First-principles data

| Formula | System | Functional | Result |
|---|---|---|---|
| entrance-channel complex of the gas-phase WF6 + Si(NH2)(OSiH3)3 → W(NHSi(OSiH3)3)F5 + HF reaction | singlet; second reactant: a molecular model of an amino group on oxide; surface modeled: silicon oxynitride | ωB97X-D3(BJ) | W-F distance (bond that the reaction breaks) 1.87 Å; W-F Mayer bond order (bond that the reaction breaks) 1.00; H-N distance (bond that the reaction breaks) 1.02 Å; H-N Mayer bond order (bond that the reaction breaks) 0.91; W-N distance (bond that the reaction forms) 2.26 Å; W-N Mayer bond order (bond that the reaction forms) 0.56 |
| gaseous WF4Cl⁺ | singlet, cation of: chlorotetrafluorotungsten | ωB97X-D3(BJ) | W-F distance (center to ligand) 1.802 Å; W-Cl distance 2.143 Å; smallest Cl-W-F angle 105 degrees; largest Cl-W-F angle 107 degrees; smallest F-W-F angle 86 degrees; largest F-W-F angle 150 degrees |